Calculated properties

Compound & Space group & Case & Method & Remark & Formation energy E$_{f}$ [eV] \\
\hline
NbSi & P2$_{1}$3 & neutral Nb vacancy, 32-atom cell, Si-rich & DFT-HSE06 & doubtful: it includes the strain energy of another functional's geometry & 3.31 \\
NbMn$_{8}$Ru$_{3}$ & P3m1 & neutral Ru on the Mn site (site 2 of 4), 36-atom cell, from the pure elements & DFT-HSE06 & doubtful: it includes the strain energy of another functional's geometry & -1.59 \\
Pd6AuSn12 & R-3 & neutral Sn vacancy (4-fold site), 38-atom cell, from the pure elements & DFT-HSE06 & doubtful: it includes the strain energy of another functional's geometry & 1.07 \\
Sc2GeSe4 & R3m & neutral Sc vacancy (site 2 of 2), 28-atom cell, from the pure elements & rVV10 & - & 4.30 \\
Ti$_{3}$WGeSi$_{7}$ & P2 & neutral Ti vacancy (next to 10 Si, 2 Ti and 2 W), 36-atom cell, from the pure elements & DFT-HSE06 & doubtful: it includes the strain energy of another functional's geometry & 4.01 \\
Ga$_{4}$AlBP$_{6}$ & P3m1 & neutral Ga vacancy (site 4 of 4), 48-atom cell, from the pure elements & DFT-r2SCAN & doubtful & 4.42 \\
TlCdF2Cl & P4mm & neutral H interstitial, 30-atom cell, from the pure elements & DFT-HSE06 & doubtful: it includes the strain energy of another functional's geometry & 2.15 \\
Zr$_{5}$Pb$_{3}$Te & P6$_{3}$/mcm & neutral Zr vacancy (8-fold site), 36-atom cell, from the pure elements & DFT-HSE06 & doubtful: it includes the strain energy of another functional's geometry & 2.70 \\
La3Pt2Si4 & C2/m & neutral Pt-on-Si antisite (next to 2 Pt and 1 Si), 27-atom cell, from the pure elements & AM05 & doubtful: it includes the strain energy of another functional's geometry & 0.43 \\
LiLaGe$_{2}$ & Pnma & neutral Li vacancy, 32-atom cell, from the pure elements & r²SCAN+rVV10+SOC & doubtful: it includes the strain energy of another functional's geometry & 1.23 \\
nickel diantimonide (NiSb$_{2}$) & Pa-3 & neutral Sb vacancy, 24-atom cell, Ni-rich & DFT-PBEsol & - & 1.99 \\
TaMoS$_{4}$ & R3m & neutral H in an interstitial position, 24-atom cell, from the pure elements & rev-vdW-DF2 & doubtful: it includes the strain energy of another functional's geometry & -0.40 \\
Sc$_{6}$GeAs$_{2}$Te$_{3}$ & P-1 & neutral Te vacancy (site 1 of 2), 36-atom cell, from the pure elements & DFT-HSE06 & doubtful: it includes the strain energy of another functional's geometry & 3.79 \\
RhNiAuIn & F-43m & neutral Ni vacancy, 32-atom cell, from the pure elements & DFT-PBEsol & - & 0.26 \\
Mo$_{3}$Si$_{4}$ & I4/mmm & neutral Si on the Mo site (14-fold site), 35-atom cell, Si-rich & DFT-HSE06 & doubtful: it includes the strain energy of another functional's geometry & 1.43 \\
Ga$_{5}$Al$_{7}$ & C2/m & neutral Ga vacancy (next to 8 Al and 4 Ga), 36-atom cell, Al-rich & DFT-PBEsol & doubtful & 0.50 \\
V$_{6}$MnCo & P4/mmm & neutral Co vacancy, 32-atom cell, from the pure elements & DFT-HSE06 & doubtful: it includes the strain energy of another functional's geometry & 3.79 \\
Y$_{2}$FeC$_{2}$ & C2/m & neutral C vacancy (next to 2 Fe), 30-atom cell, from the pure elements & DFT-PBEsol & - & 1.52 \\
Tl$_{2}$CuNiF$_{6}$ & P4/mmm & neutral Tl vacancy, 30-atom cell, from the pure elements & DFT-r2SCAN & not the ground state; doubtful & 2.76 \\
AgHg2InSe4 & I-42m & neutral H interstitial, 32-atom cell, from the pure elements & DFT (LDA) & doubtful: it includes the strain energy of another functional's geometry & 0.76 \\
In4PAs3 & R-3m & neutral P vacancy, 32-atom cell, from the pure elements & DFT-r2SCAN & - & 0.28 \\
Pb$_{4}$SnZnTe$_{6}$ & P1 & neutral Pb on the Te site (next to 6 Pb), 36-atom cell, from the pure elements & DFT-HSE06 & doubtful: it includes the strain energy of another functional's geometry & 2.44 \\
SrLaPSe & R3m & neutral Sr interstitial, 28-atom cell, from the pure elements & SevenNet-l3i5 (machine-learned potential) & - & 2.38 \\
In$_{7}$GaP$_{6}$Sb$_{2}$ & Cm & neutral In vacancy (site 2 of 5), 32-atom cell, from the pure elements & DFT-r2SCAN & - & 3.14 \\
L21 HfCo$_{2}$Al & - & neutral Co on the Al site, 32-atom cell, from the pure elements & r²SCAN+rVV10 & - & 2.02 \\
In$_{4}$GaBAs$_{6}$ & P1 & neutral Ga on the In site (site 1 of 4), 36-atom cell, from the pure elements & DFT-PBEsol & - & -0.41 \\
ScHf$_{2}$Al$_{9}$ & P4/mmm & neutral B in an interstitial position, 24-atom cell, from the pure elements & DFT-HSE06 & doubtful: it includes the strain energy of another functional's geometry & 1.41 \\
In$_{6}$P$_{3}$As$_{2}$Sb & P1 & neutral In vacancy (site 6 of 6), 36-atom cell, from the pure elements & DFT-PBEsol & - & 2.39 \\
Hf$_{2}$TiNi$_{4}$Ge$_{4}$ & Immm & neutral Ge vacancy (9-fold site), 33-atom cell, from the pure elements & DFT-PBEsol & - & 2.63 \\
MgSc$_{2}$HfN$_{4}$ & P2/m & neutral Hf vacancy, 32-atom cell, from the pure elements & DFT-PBEsol & - & 11.08 \\
Ba$_{2}$MnS$_{3}$ & Pnma & neutral Mn vacancy, 48-atom cell, from the pure elements & PET-OMat-S (machine-learned potential) & not the ground state & 1.72 \\
Ca$_{2}$ZrPd$_{9}$ & P4/mmm & neutral interstitial Zr, 24-atom cell, from the pure elements & DFT-HSE06 & doubtful: it includes the strain energy of another functional's geometry & 1.81 \\